Task: estimate the r2SCAN meta-GGA result for an O atom (bonded to 3 In and 1 Ga; 2.61 Å from the defect) at interstitial H (charge -1; as a hydroxyl; nearest metals Ga at 2.2 Å, In at 2.6 Å, In at 2.6 Å, Zn at 2.9 Å and In at 3.4 Å) in melt-quenched amorphous InGaZnO4 (quench rate 270 K/ps) (remark: not checked against measurements; a learned potential made the glass; it may ionize in a larger cell; metals trap two of the electrons, and in HSE06 such forms are almost never as stable as charge +1; without the cell's charged background, about 0.2 eV higher per unit of positive charge; with the core hole its sign may differ).
Answer: ΔEB(O 1s, initial state) with respect to the pristine-film O average 0.24 eV and initial-state O 1s core-level binding energy shift relative to the same atom in the defect-free structure -0.06 eV

Task: estimate the HSE06-D3(BJ)//r2SCAN+rVV10 result for tetrakis(dimethylamido)hafnium adsorbed on OH-functionalized 4H-SiC(0001) with one group on each top-layer Si atom (0.98 nm² periodic slab model) (remark: not checked against measurements; on the hexagonally stacked one of this polytype's two terraces).
Answer: molecular adsorption energy (negative if bound) -0.85 eV